Calculated properties

InGaZnO4 (P2/m), substitutional Cr impurity at the Ga site, with its cations ordered, net spin 1 μB at charge +2 and 2 μB at charge +1
functional: DD-r2SCAN
remark: such values missed their lab check
emission width at 0 K (electron capture at charge +2): 0.55 eV

α-cristobalite SiO2(101) with 4.9 single silanols per nm², Hf atom (in Cl3H2Hf2O3; bonded to 3 O, and to 2 O of the surface) of the adsorbed product of the step Hf-O-H* + HfCl4 → Hf-O-HfCl3* + HCl (earlier: HfCl4 binds at O-H and loses Cl as HCl, then H2O replaces the grafted group's Cl with OH, releasing HCl (three times)), coverage 0.61 per nm²
functional: r2SCAN ΔSCF on r2SCAN+rVV10 geometries
remark: not checked against measurements; the product may have lower forms; less sure for a transition metal in a compound
core-level Hf 4f7/2 binding-energy shift (relative to Hf bonded to 4 Cl in gaseous HfCl4): -1.17 eV
initial-state part of the Hf 4f7/2 shift (relative to Hf bonded to 4 Cl in gaseous HfCl4): -0.82 eV
final-state (screening) part of the Hf 4f7/2 shift (relative to Hf bonded to 4 Cl in gaseous HfCl4): -0.35 eV

MoO(C2H4)Cl3 adsorbed on the Mo(110) surface
functional: optB88-vdW//rev-vdW-DF2
remark: the same calculation in rev-vdW-DF2 missed its lab check; some starts fell apart, so it may be short-lived
formation energy (against Mo(s), CH4(g), HCl(g), H2O(g) and H2(g)): -4.65 eV

amorphous In-Ga-Zn oxide (In:Ga:Zn = 1:2:1), O atom (bonded to 2 In and 1 Ga; 3.17 Å from the defect) at an O vacancy (charge 0; the missing O was bonded to 1 In, 2 Ga and 1 Zn; nearest metals Ga at 1.6 Å, In at 1.7 Å, Ga at 2.5 Å, Zn at 2.6 Å and In at 3.8 Å)
functional: HSE06 on r2SCAN geometries
remark: such values missed their lab check; a learned potential made the glass
quadrupole coupling C_Q of ¹⁷O: 3.53 MHz

decomposition of surface-bound Mo(CO)5 to surface-bound Mo(CO)4 and CO on silicon-terminated Mo3Si(110)
functional: rev-vdW-DF2
remark: the saddle is mainly another motion than the bond's breaking
Mo-C distance in the transition state (breaking bond): 2.94 Å
magnitude of the transition state's imaginary frequency (rigid slab): 42 cm-1
net Bader charge on the adsorbate in the transition state: -0.85 e
zero-point correction to the forward barrier: 0.02 eV

cubic diamond (C), Cl interstitial defect, charge +1
functional: HSE06 (partly with r2SCAN force constants) + T-matrix
remark: not checked against measurements; from a small supercell, whose images affect the defect strongly
resonant phonon-scattering frequency: 6.5 THz

reaction Ir(SiH3)(CO)3(g) → Ir(CO)3(g) + SiH3(g)
functional: CCSD(T)//ωB97X-D3(BJ)
remark: not checked against measurements
bond dissociation energy at 0 K: 3.19 eV

the reaction Me-amd* + NH3* → HMe-amd* + NH2* on Ni(111), HMe-amd: N,N'-dimethylacetamidine, Me-amd: N,N'-dimethylacetamidinate
functional: r2SCAN+rVV10//rev-vdW-DF2
remark: not checked against measurements
reaction energy (each species adsorbed separately): 0.40 eV

fcc Al, substitutional Pt dopant
functional: PBEsol
remark: this method missed its lab check
change in formation energy at a hydrostatic volume change of -1.5%: -52 meV
change in formation energy at a hydrostatic volume change of +1.5%: 54 meV
change in formation energy at -2% biaxial strain in the (111) plane: -56 meV
change in formation energy at +2% biaxial strain in the (111) plane: 84 meV
change in formation energy at -1% strain under uniaxial stress along [100]: -5 meV
change in formation energy at +1% strain under uniaxial stress along [100]: 17 meV

the first transition state in the aqueous cleavage of the Si-O bond of Si(OH)2-O in the ring Si(OH)2O(SiH2O)4 (a cluster model of SiO2) by HF, 3 further explicit waters, etchant at 1 mol/L, associative path; at this point: Si-F forms and H transfer
functional: B3LYP-D4/C-PCM
Si-O distance (bond to the leaving group): 1.675 Å
magnitude of the imaginary frequency: 163 cm-1
Si-F distance (forming bond): 2.189 Å
angle between the forming bond and the bond to the leaving group: 177 degrees

1T-TiSe2, r2SCAN structure
functional: r2SCAN+SOC + Boltzmann transport with a constant mean free path
remark: not checked against measurements; without dispersion, so weakly bound layers or chains may lie too far apart; it has a gap, or nearly one, in some functional, so may be no metal; the lattice has imaginary phonons at 295 K in one or more functionals
transverse orbital magnetoresistance Δρ/ρ (averaged over three axes, with field times mean free path at 100 T nm): 1.9 %
transverse orbital magnetoresistance Δρ/ρ (averaged over three axes, with field times mean free path at 1000 T nm): 92 %
longitudinal orbital magnetoresistance Δρ/ρ (averaged over three axes, with field times mean free path at 100 T nm): 0.52 %
longitudinal orbital magnetoresistance Δρ/ρ (averaged over three axes, with field times mean free path at 1000 T nm): 13 %

zinc-blende BP, substitutional As impurity at the B site, charge +1, 1 unpaired electron, no free-carrier scattering, 1e20 defects/cm³
functional: PBEsol (partly with r2SCAN force constants) + T-matrix and Boltzmann transport
remark: the same calculation in r2SCAN missed its lab check on dopants that give free carriers; leaves out scattering by the defect's spin or reorientation; from a small supercell, whose images affect the defect strongly
mean phonon-defect scattering rate (1.5 THz): 0.32 ns⁻¹
mean phonon-defect scattering rate (2 THz): 1.3 ns⁻¹
mean phonon-defect scattering rate (3 THz): 23 ns⁻¹
mean phonon-defect scattering rate (4 THz): 540 ns⁻¹
mean phonon-defect scattering rate (6 THz): 71 ns⁻¹
mean phonon-defect scattering rate (8 THz): 98 ns⁻¹

amorphous InGaZnO_x (In/Ga/Zn molar ratio 1/4/1), In atom (bonded to 6 O; 2.50 Å from the defect) at interstitial H (charge +1; as a hydroxyl; nearest metals In at 2.5 Å, In at 2.7 Å, Ga at 3.0 Å, In at 3.2 Å and In at 3.3 Å)
functional: r2SCAN
remark: not checked against measurements; a learned potential made the glass; without the cell's charged background, about 0.2 eV higher per unit of positive charge; with the core hole its sign may differ
initial-state In 1s binding-energy shift (relative to its element's mean in the defect-free film): -0.33 eV
initial-state In 1s binding-energy shift (relative to the same atom without the defect): 0.10 eV

amorphous In-Ga-Zn oxide (In:Ga:Zn = 2:1:2), O atom (bonded to 1 In, 1 Ga and 1 Zn; 3.19 Å from the defect) at an O vacancy (charge +2; the missing O was bonded to 1 In, 1 Ga and 1 Zn; nearest metals Zn at 2.3 Å, Ga at 2.7 Å, In at 3.0 Å, In at 3.1 Å and Ga at 3.4 Å)
functional: LAK on r2SCAN geometries
remark: such values missed their lab check; a learned potential made the glass; the sign means little, as η is near 1
quadrupole coupling C_Q of ¹⁷O: 4.82 MHz

gas-phase reaction Ru(acnac)3 → Ru(acnac)2 + acnac, acnac: 4-methylamino-3-penten-2-onato
functional: a collision-limit estimate on ωB97M-V//PBE0-D3(BJ)
remark: not checked against measurements
log10 of an upper bound on the high-pressure rate constant in s⁻¹ (200 °C): -13.6
log10 of an upper bound on the high-pressure rate constant in s⁻¹ (300 °C): -7.4
log10 of an upper bound on the high-pressure rate constant in s⁻¹ (400 °C): -3.1

monoclinic HfO2(-111) hydroxylated to 2.3 bridged and 2.3 terminal OH groups/nm², surface O atom (bonded to 3 Hf, and to Hf of the adsorbate; 1.3 Å below the adsorbate-free surface's top heavy atom) beside the adsorbed product of the step O-Hf(OMe)3* + H2O → O-Hf(OH)(OMe)2* + MeOH (earlier: Hf(OMe)4 monomer binds at O-H and loses OMe as MeOH), coverage 0.76 per nm²
functional: r2SCAN on r2SCAN+rVV10 geometries
remark: the product may have lower forms
Bader charge of O (ground state): -1.36 e
Bader charge of O (with the core hole, counting its charge): -0.82 e

Ir (Fm-3m), W on Ir's site at the coherent twin boundary on (111)
functional: RPBE on r2SCAN geometries
remark: not checked against measurements; the reference site may not be converged
segregation energy (on the site nearest the fault plane, negative if bound): -0.097 eV
segregation energy (on the lowest site near the fault, negative if bound): -0.118 eV

gas-phase electron-impact dissociative ionization Nb(O)H2 + e⁻ → O⁺ + NbH2 + 2e⁻
functional: ωB97M-V//ωB97X-D3(BJ)
remark: not checked against measurements
thermochemical threshold energy at 0 K: 21.44 eV

2×1-reconstructed (100) face of silicon with one hydrogen atom chemisorbed on every dimer atom, band of the Si-H stretch of SiH bonded to three Si (8 modes per cell), 1.2 nm² cell
functional: r2SCAN+rVV10
mean length of the stretching bonds: 1.493 Å
Cartesian force constant between the bond's two atoms (along the bond): 16.1 eV/Å²

monoclinic Ga2O3, N interstitial defect, net spin 1 μB at charge +4 and 0 μB at charge +3
functional: DD-r2SCAN
remark: the same atoms are lower as another defect; the host also self-traps holes; such values missed their lab check
vertical photoionization energy (hole release from charge +4): 3.33 eV

L1_2-Al3Sc Σ5(210)[001] STGB with interstitial H, 0.89 solute atoms per nm²
functional: r2SCAN
shortest H-Al distance: 1.80 Å
shortest H-Sc distance: 2.04 Å
expansion normal to the boundary, relative to the clean one: 0.01 Å

gas-phase reaction Ga(NEtMe) → GaH + MeN=CHMe
functional: transition-state theory on ωB97M-V//PBE0-D3(BJ)
remark: not checked against measurements; the saddle lies below the separated products
log10 of the high-pressure rate constant in s⁻¹ (200 °C): -1.7
log10 of the high-pressure rate constant in s⁻¹ (300 °C): 1.0
log10 of the high-pressure rate constant in s⁻¹ (400 °C): 3.0

TiAlN2 (I41/amd), H migration by the interstitial mechanism, no tunneling, in the fastest direction, within the (001) plane, under 1 bar of H2, as if the solution stayed dilute and no compound formed
functional: RPBE + harmonic transition-state theory on rescaled r2SCAN geometries and vibrations
remark: not checked against measurements
log10 of the permeability in atoms/(m s) (100 °C): -19.4
log10 of the permeability in atoms/(m s) (400 °C): -2.2
log10 of the permeability in atoms/(m s) (800 °C): 5.8

AlN(10-10) with NH2 and H coadsorbed one per site on all first-layer Al and N atoms respectively, band of the bend of NH bonded to three Al (the lower in wavenumber of 2 such; one mode per cell) at the reacting site before the step N-H* + MoO2Cl2 → N-MoO2Cl* + HCl, 0.9 nm² cell
functional: PBEsol
remark: not checked against measurements; rough, from few k-points
infrared intensity (per cell, summed over both in-plane directions): 310 km/mol

aqueous Si–Cl bond cleavage in SiH3-Cl by H2O with the assistance of HF, 3 further explicit waters, etchant at 1 mol/L, associative path
functional: LC-ωPBE-D3(BJ)/SMD//B3LYP-D4
remark: this method missed its lab check
Gibbs energy barrier at 25 °C (largest rise from the reactants or any minimum reached first): 32.1 kJ/mol
log10 of the Eyring rate per bond in s⁻¹ (25 °C, 1 mol/L of etchant): 7.2

the gas-phase ion-pair formation e⁻ + RuCp(CO)2 → RuCp(CO)⁻ + CO⁺ + e⁻
functional: PBE0-D3(BJ)//ωB97X-D3(BJ)
remark: not checked against measurements
thermochemical threshold energy at 0 K: 15.21 eV

uncovered monoclinic ZrO2 (-111), reaction Zr(hfac)* + Hhfac(g) → Zr(hfac)2* + H* (on O) at a top Zr atom (originally bonded to 6 O), 1.33 nm² cell
functional: ωB97M-V//r2SCAN+rVV10
remark: not checked against measurements; a state may be metastable
reaction energy of the ligand's uptake: -2.43 eV

gas-phase reaction Si(NEtMe)4 + H2O → Si(NEtMe)3(OH) + HNEtMe
functional: ωB97M(2)//PBE0-D3(BJ)
remark: not checked against measurements; the barrier from the reactants' complex may be much higher
activation enthalpy at 298 K (one step, from separated reactants): 106.3 kJ/mol

MgF2(110), reaction Mg* + 2 F* + 2 NH3(g) → Mg vacancy + MgF2(NH3)2(g) at a top Mg atom (originally bonded to 5 F), 1.58 nm² cell
functional: RPBE//r2SCAN+rVV10
remark: not checked against measurements
overall reaction energy per atom removed: 2.57 eV

Zr(NEtMe)4 adsorbed on bare TiN(100), coverage 0.56 per nm², intact
functional: rev-vdW-DF2
shortest bond from adsorbate Zr to surface N: 2.34 Å

SiH3Cl/CoSi2(111) (Si-terminated)
functional: detailed balance with unit sticking on optB88-vdW//rev-vdW-DF2
remark: the same calculation in rev-vdW-DF2 missed its lab check on binding energies
log10 of the desorption rate constant in s⁻¹ (200 °C): 11.7
log10 of the desorption rate constant in s⁻¹ (300 °C): 12.1
log10 of the desorption rate constant in s⁻¹ (400 °C): 12.4

amorphous Al2O3 with 7.2 OH per nm², reaction [C6H6N]* + Mo(MeCp)(CO)2(NO) → [C6H6N]Mo(MeCp)(CO)(NO)* + CO (Mo(MeCp)(CO)2(NO) = dicarbonyl(methylcyclopentadienyl)(nitrosyl)molybdenum) at a full inhibitor layer of aniline (bound by aniline + OH* → C6H6N* + H2O; 4.5 per nm²), less one molecule per cell,, 1.11 nm² cell
functional: r2SCAN+rVV10
remark: an unconfirmed saddle; one patch of a glass that a learned potential made; the slab has a lower form
reacting Mo-N distance at the transition state: 2.54 Å
reacting Mo-C distance at the transition state: 2.36 Å